| Formula | Symmetry | Theory | Volume [Å³/atom] |
|---|---|---|---|
| TiVO4 | C2221 | r2SCANh | 11 |
| AgZn2GaS4 | I-42m | r2SCAN+rVV10 | 20 |
| BaCd2Cl6 (barium cadmium chloride) | P-31m | r2SCAN+rVV10 | 29 |
| PbGa4O7 (lead gallium oxide) | Pmn21 | DFT (r2SCAN) | 14 |